Relaxed structures from a DFT study of interstitial Zn at the As core of the Lomer edge dislocation in GaAs (F-43m)

They can include metastable forms and reference structures, such as a clean host or a free molecule. Learned potentials proposed many of the starting structures, and made any amorphous part.

The defect in the dipole's cell (As280Ga280Zn, charge -1, net moment 1 μB), relaxed in r2SCAN:
561
Lattice="19.9079 -20.1493 -2.0116 19.9108 20.1493 1.9971 0 0 16.0337" pbc="T T T"
Ga 30.573 -1.602 -0.084
Ga 19.971 -17.996 -0.002
As 22.06 -16.56 -0.005
As 18.106 -16.487 0.001
Ga 24.435 -12.282 -0.006
Ga 20.447 -12.244 -0.005
Ga 16.545 -12.146 -0.005
Ga 12.63 -11.987 -0.006
As 26.51 -10.885 -0.005
As 18.531 -10.757 -0.006
As 22.457 -10.809 -0.006
As 10.615 -10.681 -0.005
As 14.636 -10.684 -0.006
Ga 8.634 -6.68 -0.003
Ga 12.596 -6.68 -0.005
Ga 16.493 -6.569 -0.005
Ga 20.362 -6.478 -0.006
Ga 24.378 -6.466 -0.006
Ga 28.473 -6.405 -0.004
Ga 32.569 -6.4 -0.006
As 10.614 -5.366 -0.003
As 6.73 -5.228 -0.002
As 14.5 -5.229 -0.004
As 18.346 -5.04 -0.006
As 22.306 -5.029 -0.008
As 26.345 -4.978 -0.011
As 30.517 -4.951 0.009
As 34.701 -4.978 -0.014
Ga 9.4 -1.242 -0.003
Ga 11.832 -1.242 -0.002
Ga 5.568 -0.822 0
Ga 15.663 -0.821 -0.004
Ga 1.571 -0.738 0.002
Ga 19.663 -0.738 -0.005
Ga 23.675 -0.693 -0.005
Ga 37.383 -0.693 -0.011
Ga 27.64 -0.599 -0.004
Ga 33.444 -0.587 -0.002
As 19.569 -19.4 1.998
Ga 18.308 -15.082 2.006
Ga 22.266 -15.138 2
As 20.341 -13.663 2.001
As 24.351 -13.735 1.998
As 16.477 -13.522 2
Ga 18.529 -9.363 1.999
Ga 22.457 -9.363 1.998
Ga 26.501 -9.399 2.006
Ga 30.524 -9.397 2
Ga 10.615 -9.338 2
Ga 14.624 -9.339 1.999
As 8.607 -8.022 2.001
As 12.622 -8.021 2
As 16.575 -7.938 1.999
As 20.467 -7.902 1.998
As 24.463 -7.93 1.998
As 28.499 -7.889 2.011
Ga 10.615 -4.033 2.001
Ga 6.848 -3.867 2.002
Ga 14.383 -3.867 2
Ga 18.148 -3.627 1.998
Ga 22.108 -3.595 1.995
Ga 26.191 -3.509 1.987
Zn 30.492 -3.476 2.011
Ga 34.86 -3.507 1.983
As 8.793 -2.515 2.001
As 12.438 -2.516 2.002
As 5.13 -2.214 2.003
As 16.101 -2.214 1.999
As 20.029 -2.145 1.997
As 24.024 -2.114 1.993
As 37.027 -2.113 1.987
As 28.164 -2.015 1.981
As 32.888 -2.011 1.975
Ga 8.191 1.912 2.005
Ga 13.042 1.912 2.002
Ga 4.068 2.102 2.007
Ga 17.165 2.102 2
Ga 21.172 2.152 2.002
Ga 25.088 2.232 2.014
Ga 35.97 2.24 2.014
Ga 28.787 2.667 1.996
Ga 32.263 2.664 1.993
As 10.616 3.11 2.004
As 6.25 3.471 2.005
As 14.982 3.47 2.002
As 19.082 3.589 2.001
As 23.038 3.657 2.003
As 26.764 3.927 1.996
As 34.285 3.926 1.993
As 30.526 4.261 1.987
Ga 8.602 7.723 2.005
Ga 12.631 7.723 2.004
Ga 16.705 7.867 2.002
Ga 20.695 7.905 1.999
Ga 24.595 8.003 1.996
Ga 28.511 8.162 1.993
As 10.616 9.245 2.006
As 14.63 9.265 2.004
As 18.684 9.34 2.001
As 22.609 9.393 1.997
As 26.504 9.464 1.995
Ga 24.647 13.58 1.996
Ga 16.761 13.683 2.002
Ga 20.778 13.671 1.999
As 18.834 15.12 1.998
As 22.793 15.109 1.997
Ga 19.958 -18.001 4.003
As 22.05 -16.564 4.001
As 18.085 -16.504 4.004
Ga 24.434 -12.284 4.005
Ga 20.448 -12.241 4.004
Ga 16.544 -12.145 4.003
Ga 12.628 -11.987 4.003
As 26.509 -10.89 4.007
As 18.531 -10.757 4.003
As 22.458 -10.808 4.002
As 10.614 -10.679 4.004
As 14.635 -10.684 4.003
Ga 8.633 -6.68 4.006
Ga 12.597 -6.679 4.004
Ga 16.496 -6.568 4.004
Ga 20.367 -6.476 4.001
Ga 24.384 -6.464 3.999
Ga 28.489 -6.379 4.016
Ga 32.561 -6.379 4.012
As 10.614 -5.366 4.005
As 6.729 -5.228 4.006
As 14.501 -5.228 4.005
As 18.351 -5.04 4.002
As 22.314 -5.027 3.999
As 26.359 -4.976 3.993
As 34.69 -4.974 3.989
As 30.525 -4.88 4.01
Ga 9.399 -1.241 4.006
Ga 11.832 -1.241 4.006
Ga 5.56 -0.823 4.008
Ga 15.671 -0.822 4.004
Ga 1.552 -0.741 4.009
Ga 19.68 -0.741 4.002
Ga 23.714 -0.697 3.999
Ga 37.338 -0.696 3.993
Ga 27.781 -0.627 3.975
Ga 33.271 -0.626 3.971
As 7.755 0.529 4.008
As 13.476 0.53 4.005
As 3.687 0.697 4.01
As 17.544 0.697 4.003
As 21.572 0.748 4.002
As 25.596 0.832 4.003
As 35.457 0.835 3.998
As 29.278 1.324 3.995
As 31.772 1.324 3.994
Ga 10.616 4.637 4.008
Ga 6.409 4.913 4.01
Ga 14.824 4.913 4.006
Ga 18.875 5.011 4.005
Ga 22.835 5.064 4.008
Ga 26.678 5.299 4
Ga 34.373 5.299 3.997
Ga 30.526 5.563 3.993
As 8.584 6.217 4.009
As 12.649 6.216 4.008
As 16.789 6.413 4.006
As 20.801 6.485 4.005
As 24.663 6.627 4.001
As 28.517 6.828 3.997
As 32.534 6.828 3.995
Ga 14.639 10.752 4.015
Ga 18.683 10.786 4.005
Ga 22.612 10.786 4.002
Ga 26.516 10.81 3.999
As 16.677 12.22 4.006
As 20.673 12.247 4.003
As 24.566 12.212 4
As 12.639 12.262 4.019
Ga 22.993 16.522 4.001
Ga 19.035 16.554 4.001
As 21.113 18.004 4.001
As 19.56 -19.403 6.006
Ga 18.303 -15.086 6.002
Ga 22.263 -15.141 6.005
As 20.337 -13.666 6.004
As 24.348 -13.74 6.006
As 16.475 -13.524 6.006
Ga 18.53 -9.362 6.007
Ga 22.459 -9.362 6.005
Ga 26.501 -9.397 6.011
Ga 30.525 -9.399 6.009
Ga 10.615 -9.337 6.008
Ga 14.625 -9.338 6.007
As 8.606 -8.021 6.01
As 12.623 -8.021 6.008
As 16.576 -7.937 6.007
As 20.469 -7.9 6.006
As 24.465 -7.927 6.004
As 28.504 -7.884 6.012
Ga 10.615 -4.033 6.009
Ga 6.845 -3.866 6.01
Ga 14.386 -3.866 6.009
Ga 18.157 -3.626 6.006
Ga 22.128 -3.595 6.003
Ga 26.223 -3.522 5.996
Ga 34.827 -3.522 5.993
Ga 30.524 -3.398 5.991
As 8.791 -2.515 6.01
As 12.439 -2.516 6.01
As 5.123 -2.215 6.012
As 16.107 -2.215 6.007
As 20.043 -2.147 6.006
As 24.054 -2.117 6.002
As 36.996 -2.116 5.997
As 28.217 -2.024 5.989
As 32.832 -2.023 5.985
Ga 8.187 1.91 6.012
Ga 13.045 1.91 6.009
Ga 4.061 2.1 6.014
Ga 17.172 2.1 6.008
Ga 21.183 2.147 6.006
Ga 25.114 2.21 6.006
Ga 35.938 2.211 6.002
Ga 28.792 2.667 5.996
Ga 32.259 2.666 5.995
As 10.616 3.108 6.011
As 6.246 3.468 6.013
As 14.986 3.468 6.01
As 19.09 3.585 6.008
As 23.056 3.644 6.007
As 26.77 3.925 6.002
As 34.281 3.925 6
As 30.526 4.265 5.999
Ga 8.603 7.721 6.015
Ga 12.631 7.721 6.014
Ga 16.707 7.865 6.013
Ga 20.693 7.907 6.008
Ga 24.596 8.004 6.005
Ga 28.512 8.162 6.001
As 10.616 9.243 6.015
As 14.632 9.26 6.016
As 18.683 9.341 6.009
As 22.61 9.393 6.006
As 26.505 9.465 6.003
Ga 24.645 13.582 6.004
Ga 16.757 13.686 6.007
Ga 20.774 13.673 6.006
As 18.827 15.122 6.005
As 22.79 15.109 6.005
Ga 19.962 -17.999 8.007
As 22.053 -16.564 8.008
As 18.093 -16.497 8.004
Ga 24.433 -12.286 8.009
Ga 20.447 -12.244 8.007
Ga 16.544 -12.145 8.009
Ga 12.629 -11.986 8.011
As 26.508 -10.891 8.01
As 18.531 -10.757 8.01
As 22.457 -10.809 8.008
As 10.614 -10.68 8.012
As 14.636 -10.684 8.011
Ga 8.633 -6.679 8.014
Ga 12.597 -6.679 8.012
Ga 16.497 -6.568 8.011
Ga 20.368 -6.476 8.01
Ga 24.381 -6.467 8.008
Ga 28.471 -6.38 8.012
Ga 32.58 -6.38 8.011
As 10.614 -5.366 8.014
As 6.728 -5.228 8.014
As 14.502 -5.228 8.013
As 18.352 -5.039 8.011
As 22.316 -5.027 8.009
As 26.356 -4.974 8.007
As 34.694 -4.973 8.005
As 30.525 -4.851 8.021
Ga 9.398 -1.241 8.014
Ga 11.832 -1.241 8.014
Ga 5.556 -0.823 8.016
Ga 15.674 -0.823 8.012
Ga 1.545 -0.742 8.017
Ga 19.686 -0.742 8.01
Ga 23.725 -0.699 8.007
Ga 37.325 -0.699 8.002
Ga 27.814 -0.634 8
Ga 33.236 -0.635 7.998
As 7.753 0.529 8.016
As 13.477 0.529 8.013
As 3.683 0.695 8.018
As 17.548 0.696 8.011
As 21.579 0.746 8.01
As 25.614 0.822 8.007
As 35.437 0.823 8.002
As 29.28 1.333 8.005
As 31.77 1.333 8.003
Ga 10.616 4.634 8.016
Ga 6.407 4.911 8.017
Ga 14.826 4.911 8.014
Ga 18.878 5.008 8.011
Ga 22.837 5.062 8.006
Ga 26.681 5.297 8.006
Ga 34.37 5.298 8.004
Ga 30.525 5.564 8.004
As 8.584 6.213 8.017
As 12.649 6.213 8.016
As 16.792 6.409 8.014
As 20.803 6.483 8.009
As 24.665 6.625 8.007
As 28.517 6.829 8.005
As 32.533 6.829 8.004
Ga 14.641 10.753 8.02
Ga 18.682 10.787 8.012
Ga 22.611 10.788 8.009
Ga 26.516 10.811 8.007
As 16.676 12.223 8.012
As 20.671 12.249 8.01
As 24.565 12.212 8.008
As 12.637 12.266 8.022
Ga 22.984 16.523 8.01
Ga 19.013 16.554 8.009
As 21.098 18.002 8.01
As 19.579 -19.397 10.012
Ga 18.308 -15.082 10.007
Ga 22.265 -15.14 10.012
As 20.341 -13.664 10.011
As 24.35 -13.738 10.013
As 16.477 -13.522 10.013
Ga 18.529 -9.364 10.014
Ga 22.456 -9.365 10.012
Ga 26.498 -9.399 10.01
Ga 30.525 -9.4 10.014
Ga 10.615 -9.338 10.017
Ga 14.625 -9.339 10.015
As 8.607 -8.022 10.018
As 12.622 -8.022 10.016
As 16.575 -7.938 10.015
As 20.467 -7.902 10.013
As 24.462 -7.93 10.012
As 28.502 -7.884 10.012
Ga 10.615 -4.033 10.018
Ga 6.846 -3.867 10.018
Ga 14.385 -3.867 10.017
Ga 18.156 -3.626 10.015
Ga 22.126 -3.596 10.015
Ga 26.218 -3.523 10.016
Ga 34.831 -3.523 10.014
Ga 30.526 -3.366 10.025
As 8.791 -2.515 10.018
As 12.439 -2.516 10.018
As 5.124 -2.215 10.021
As 16.106 -2.215 10.016
As 20.041 -2.147 10.015
As 24.051 -2.116 10.015
As 36.999 -2.115 10.009
As 28.209 -2.017 10.02
As 32.842 -2.015 10.021
Ga 8.188 1.91 10.02
Ga 13.043 1.91 10.017
Ga 4.063 2.1 10.02
Ga 17.169 2.1 10.014
Ga 21.179 2.149 10.011
Ga 25.102 2.22 10.001
Ga 35.951 2.221 9.995
Ga 28.791 2.665 10.015
Ga 32.259 2.665 10.013
As 10.616 3.107 10.019
As 6.247 3.468 10.02
As 14.985 3.468 10.017
As 19.087 3.585 10.015
As 23.048 3.651 10.007
As 26.769 3.924 10.009
As 34.282 3.924 10.006
As 30.525 4.264 10.009
Ga 8.602 7.719 10.021
Ga 12.631 7.719 10.02
Ga 16.708 7.863 10.017
Ga 20.695 7.905 10.012
Ga 24.595 8.004 10.01
Ga 28.511 8.163 10.009
As 10.617 9.242 10.022
As 14.633 9.259 10.02
As 18.684 9.34 10.015
As 22.609 9.393 10.012
As 26.504 9.465 10.011
Ga 24.645 13.582 10.012
Ga 16.761 13.683 10.017
Ga 20.773 13.673 10.015
As 18.825 15.123 10.015
As 22.788 15.11 10.014
Ga 19.971 -17.996 12.016
As 22.06 -16.56 12.017
As 18.106 -16.488 12.014
Ga 24.433 -12.285 12.016
Ga 20.447 -12.244 12.017
Ga 16.545 -12.146 12.018
Ga 12.63 -11.987 12.019
As 26.508 -10.889 12.015
As 18.531 -10.757 12.019
As 22.457 -10.809 12.017
As 10.615 -10.681 12.021
As 14.636 -10.684 12.019
Ga 8.633 -6.68 12.022
Ga 12.596 -6.68 12.02
Ga 16.494 -6.569 12.019
Ga 20.363 -6.478 12.017
Ga 24.375 -6.47 12.016
Ga 28.461 -6.391 12.017
Ga 32.587 -6.388 12.018
As 10.614 -5.366 12.022
As 6.729 -5.228 12.023
As 14.5 -5.229 12.021
As 18.348 -5.04 12.019
As 22.308 -5.028 12.019
As 26.343 -4.975 12.023
As 34.705 -4.972 12.023
As 30.522 -4.892 11.998
Ga 9.399 -1.241 12.022
Ga 11.832 -1.242 12.022
Ga 5.563 -0.822 12.024
Ga 15.667 -0.822 12.02
Ga 1.56 -0.739 12.024
Ga 19.672 -0.739 12.017
Ga 23.698 -0.693 12.015
Ga 37.354 -0.692 12.009
Ga 27.735 -0.607 12.016
Ga 33.318 -0.602 12.017
As 7.757 0.53 12.024
As 13.474 0.53 12.021
As 3.692 0.698 12.025
As 17.539 0.698 12.019
As 21.562 0.751 12.016
As 25.571 0.847 12.005
As 35.484 0.85 11.999
As 29.275 1.319 12.014
As 31.775 1.319 12.011
Ga 10.616 4.635 12.023
Ga 6.408 4.911 12.024
Ga 14.825 4.911 12.021
Ga 18.876 5.009 12.018
Ga 22.834 5.065 12.012
Ga 26.677 5.3 12.011
Ga 34.374 5.299 12.009
Ga 30.526 5.565 12.012
As 8.584 6.213 12.024
As 12.649 6.213 12.023
As 16.79 6.41 12.021
As 20.801 6.484 12.016
As 24.662 6.627 12.014
As 28.517 6.828 12.013
As 32.535 6.829 12.012
Ga 14.643 10.751 12.021
Ga 18.685 10.784 12.019
Ga 22.612 10.786 12.016
Ga 26.516 10.81 12.015
As 16.679 12.221 12.021
As 20.673 12.247 12.018
As 24.565 12.212 12.016
As 12.637 12.268 12.024
Ga 22.985 16.523 12.018
Ga 19.016 16.554 12.021
As 21.1 18.002 12.019
As 19.594 -19.392 14.024
Ga 18.307 -15.081 14.024
Ga 22.267 -15.138 14.023
As 20.341 -13.664 14.023
As 24.352 -13.735 14.023
As 16.477 -13.522 14.023
Ga 18.529 -9.364 14.023
Ga 22.456 -9.364 14.022
Ga 26.497 -9.4 14.019
Ga 10.615 -9.338 14.025
Ga 14.625 -9.339 14.023
As 8.607 -8.022 14.026
As 12.622 -8.022 14.024
As 16.575 -7.938 14.024
As 20.467 -7.902 14.022
As 24.461 -7.929 14.022
As 28.499 -7.892 14.019
Ga 10.615 -4.033 14.026
Ga 6.851 -3.868 14.027
Ga 14.38 -3.868 14.025
Ga 18.139 -3.627 14.023
Ga 22.083 -3.597 14.023
Ga 26.126 -3.511 14.026
Ga 34.919 -3.507 14.026
Ga 30.5 -3.439 14.024
As 8.794 -2.515 14.026
As 12.437 -2.516 14.027
As 5.135 -2.213 14.029
As 16.095 -2.213 14.025
As 20.014 -2.143 14.023
As 23.985 -2.11 14.023
As 37.063 -2.108 14.017
As 28.056 -1.989 14.012
As 32.996 -1.977 14.016
Ga 8.191 1.911 14.029
Ga 13.041 1.911 14.026
Ga 4.069 2.102 14.03
Ga 17.165 2.102 14.023
Ga 21.172 2.152 14.02
Ga 25.088 2.235 14.007
Ga 35.968 2.24 13.998
Ga 28.788 2.669 14.009
Ga 32.261 2.666 14.007
As 10.616 3.109 14.028
As 6.25 3.47 14.029
As 14.982 3.469 14.026
As 19.082 3.588 14.024
As 23.038 3.658 14.018
As 26.765 3.928 14.015
As 34.284 3.927 14.013
As 30.526 4.264 14.016
Ga 8.601 7.719 14.028
Ga 12.632 7.719 14.027
Ga 16.707 7.864 14.024
Ga 20.695 7.904 14.022
Ga 24.595 8.003 14.019
Ga 28.511 8.162 14.018
As 10.616 9.241 14.028
As 14.632 9.261 14.025
As 18.684 9.339 14.024
As 22.609 9.393 14.021
As 26.504 9.464 14.019
Ga 24.647 13.581 14.02
Ga 16.765 13.681 14.026
Ga 20.777 13.671 14.022
As 18.832 15.122 14.025
As 22.792 15.109 14.023
As 7.76 0.531 16.033
As 13.472 0.531 16.031
As 3.699 0.7 16.035
As 17.534 0.7 16.029
As 21.55 0.755 16.028
As 25.529 0.873 16.028
As 35.541 0.885 16.025
As 29.259 1.326 16.017
As 31.792 1.321 16.014
Ga 10.616 4.637 16.033
Ga 6.409 4.913 16.034
Ga 14.824 4.912 16.031
Ga 18.874 5.011 16.029
Ga 22.835 5.065 16.027
Ga 26.677 5.297 16.023
Ga 34.374 5.297 16.02
Ga 30.526 5.565 16.019
As 8.584 6.216 16.034
As 12.649 6.216 16.033
As 16.789 6.413 16.031
As 20.801 6.484 16.028
As 24.663 6.627 16.024
As 28.516 6.827 16.022
As 32.535 6.828 16.021
Ga 10.616 10.747 16.032
Ga 14.643 10.75 16.029
Ga 18.685 10.785 16.029
Ga 22.612 10.786 16.026
Ga 26.516 10.81 16.024
As 16.679 12.22 16.031
As 20.673 12.247 16.027
As 24.566 12.212 16.025
As 12.639 12.259 16.031
Ga 23.002 16.522 16.027
Ga 19.058 16.553 16.03
As 21.127 18.007 16.027
